Calculated properties

formula & system & theory & remark & result \\
\hline
two-atom system of uncharged Cl and Cd in free space & lowest electronic state found, positive when Cd carries the partial positive charge & scalar-relativistic r2SCAN & - & dipole moment with the atoms 1.3 Å apart -0.03 D; dipole moment with the atoms 1.4 Å apart 0.03 D; dipole moment with the atoms 1.5 Å apart 0.16 D; dipole moment with the atoms 1.6 Å apart 0.35 D; dipole moment with the atoms 1.8 Å apart 0.93 D; dipole moment with the atoms 2 Å apart 1.72 D \\
two-atom system of uncharged Be and C in free space & lowest electronic state found, positive when C carries the partial positive charge & scalar-relativistic r2SCAN & - & dipole moment with the atoms 0.05 Å apart -0.05 D; dipole moment with the atoms 0.07 Å apart -0.11 D; dipole moment with the atoms 0.1 Å apart -0.23 D; dipole moment with the atoms 0.125 Å apart -0.33 D; dipole moment with the atoms 0.15 Å apart -0.44 D; dipole moment with the atoms 0.2 Å apart -0.66 D \\
gaseous [Mg(NCO)2]2 & - & PBE0-D3(BJ) & - & molecular dipole moment 0.01 D; HOMO level -8.12 eV; calculated HOMO/LUMO gap, ΔE_H-L 6.32 eV; E_ZPVE 146.9 kJ mol⁻¹; S° at T = 298 K 530 J/(mol K); harmonic frequency of the mode with the highest IR intensity 2355 cm-1 \\
gaseous RhCp(C2H4)(CO) & name: carbonyl(cyclopentadienyl)(ethylene)rhodium & ωB97M-V without VV10//ωB97X-D3(BJ) & - & dipole moment μ 1.73 D \\
gaseous InMe2(dmp) & name: (3-dimethylaminopropyl)dimethylindium (DADI) & ωB97M-V without VV10//ωB97X-D3(BJ) & - & dipole moment μ 3.39 D \\
gaseous SnI & - & PBE0-D3(BJ) & spin-orbit coupling is treated only roughly & molecular dipole moment 2.17 D; HOMO level -5.00 eV; calculated HOMO/LUMO gap, ΔE_H-L 1.76 eV; E_ZPVE 1.2 kJ mol⁻¹; S° at T = 298 K 272 J/(mol K); harmonic frequency of the mode with the highest IR intensity 196 cm-1 \\
two-atom system of uncharged He and Ti in free space & lowest electronic state found, positive when Ti carries the partial positive charge & scalar-relativistic r2SCAN & - & dipole moment with the atoms 1.2 Å apart 0.42 D; dipole moment with the atoms 1.3 Å apart 0.03 D; dipole moment with the atoms 1.4 Å apart -0.30 D; dipole moment with the atoms 1.5 Å apart -0.57 D; dipole moment with the atoms 1.6 Å apart -0.76 D; dipole moment with the atoms 1.8 Å apart -0.98 D \\
gaseous ZrCl(NMe2)2 & name: chlorobis(dimethylamido)zirconium & ωB97M-V without VV10//ωB97X-D3(BJ) & - & dipole moment μ 3.31 D \\
two-atom system of uncharged As and Nb in free space & lowest electronic state found, positive when Nb carries the partial positive charge & scalar-relativistic r2SCAN & - & dipole moment with the atoms 0.3 Å apart -2.13 D; dipole moment with the atoms 0.35 Å apart 0.62 D; dipole moment with the atoms 0.4 Å apart 1.37 D; dipole moment with the atoms 0.45 Å apart 0.73 D; dipole moment with the atoms 0.5 Å apart 4.05 D; dipole moment with the atoms 0.6 Å apart 3.07 D \\
gaseous CH2=CF & name: 1-fluorovinyl radical & ωB97M-V without VV10//ωB97X-D3(BJ) & - & dipole moment μ 1.05 D \\
two-atom system of uncharged Zr and Re in free space & lowest electronic state found, positive when Re carries the partial positive charge & scalar-relativistic r2SCAN & - & dipole moment with the atoms 1.4 Å apart -3.79 D; dipole moment with the atoms 1.5 Å apart -3.77 D; dipole moment with the atoms 1.6 Å apart -3.74 D; dipole moment with the atoms 1.8 Å apart -3.79 D; dipole moment with the atoms 2 Å apart -3.43 D \\
gaseous Si(NH2) & name: amidosilicon & ωB97M-V without VV10//ωB97X-D3(BJ) & - & dipole moment μ 1.94 D \\
gaseous Mo(C2H4)(CO)5 & - & PBE0-D3(BJ) & - & molecular dipole moment 2.74 D; HOMO level -6.65 eV; calculated HOMO/LUMO gap, ΔE_H-L 5.07 eV; E_ZPVE 251.8 kJ mol⁻¹; S° at T = 298 K 503 J/(mol K); harmonic frequency of the mode with the highest IR intensity 2070 cm-1 \\
gaseous TaCl4(Me-amd) & Me-amd: N,N'-dimethylacetamidinato & PBE0-D3(BJ) & - & molecular dipole moment 6.89 D; HOMO level -7.20 eV; calculated HOMO/LUMO gap, ΔE_H-L 4.29 eV; E_ZPVE 359.0 kJ mol⁻¹; S° at T = 298 K 557 J/(mol K); harmonic frequency of the mode with the highest IR intensity 1585 cm-1 \\
two-atom system of uncharged Ca and Y in free space & lowest electronic state found, positive when Y carries the partial positive charge & scalar-relativistic r2SCAN & - & dipole moment with the atoms 2 Å apart -0.57 D; dipole moment with the atoms 2.2 Å apart -3.41 D; dipole moment with the atoms 2.4 Å apart -2.45 D; dipole moment with the atoms 2.6 Å apart 1.59 D; dipole moment with the atoms 2.8 Å apart 0.93 D \\
gaseous IrCp(CO)(NCMe) & name: (acetonitrile)(carbonyl)(cyclopentadienyl)iridium & ωB97M-V without VV10//ωB97X-D3(BJ) & - & dipole moment μ 5.66 D \\
gaseous [Ti(OEt)4]2 & - & PBE0-D3(BJ) & - & molecular dipole moment 0.12 D; HOMO level -7.43 eV; calculated HOMO/LUMO gap, ΔE_H-L 6.46 eV; E_ZPVE 1485.6 kJ mol⁻¹; S° at T = 298 K 952 J/(mol K); harmonic frequency of the mode with the highest IR intensity 1149 cm-1 \\
two-atom system of uncharged P and S in free space & lowest electronic state found, positive when S carries the partial positive charge & scalar-relativistic r2SCAN & - & dipole moment with the atoms 1.5 Å apart 0.47 D; dipole moment with the atoms 1.6 Å apart 0.23 D; dipole moment with the atoms 1.8 Å apart -0.29 D \\
gaseous ScCl2(OMe) & name: dichloro(methoxo)scandium & ωB97M-V without VV10//ωB97X-D3(BJ) & - & dipole moment μ 3.39 D \\
gaseous SbOCl & name: chlorooxoantimony & ωB97M-V without VV10//ωB97X-D3(BJ) & - & dipole moment μ 3.89 D \\
gaseous Ru(EtCp)(CH3) & - & ωB97X-D3(BJ) & - & μ 1.28 D \\
gaseous SiMe2(NEtMe) & name: (ethylmethylamido)dimethylsilicon & ωB97M-V without VV10//ωB97X-D3(BJ) & - & dipole moment μ 1.05 D \\
two-atom system of uncharged Ar and Bi in free space & lowest electronic state found, positive when Bi carries the partial positive charge & scalar-relativistic r2SCAN & - & dipole moment with the atoms 0.7 Å apart -1.45 D; dipole moment with the atoms 0.8 Å apart -0.45 D; dipole moment with the atoms 0.9 Å apart -1.69 D; dipole moment with the atoms 1 Å apart -2.39 D; dipole moment with the atoms 1.1 Å apart -3.26 D; dipole moment with the atoms 1.2 Å apart -3.99 D \\
two-atom system of uncharged Mg and Pb in free space & lowest electronic state found, positive when Pb carries the partial positive charge & scalar-relativistic r2SCAN & - & dipole moment with the atoms 2 Å apart -1.59 D; dipole moment with the atoms 2.2 Å apart -1.98 D; dipole moment with the atoms 2.4 Å apart -2.28 D; dipole moment with the atoms 2.6 Å apart -2.50 D \\